First-principles data

We ran DFT-PBE on LuSbPNF2 (space group Pmm2) (1 + 1 superlattice) and found that its mean bond length at the P site for 2-fold coordination is 2.509 Å.